{"compound": "ordered Rb0.5K0.5AgTe", "space_group": "P-3m1", "system": "Mn(Ag), 1/8 substitution", "method": "HSE06 hybrid DFT", "remark": "doubtful: the moment doesn't fit the electron count, so bands are partly filled on this k-mesh", "calculated widest gap near the Fermi level [eV]": 0.955, "calculated gap between filled and empty levels [eV]": 0.000, "net spin moment of the cell [μB]": 4.251, "largest spin moment on one atom [μB]": 4.075}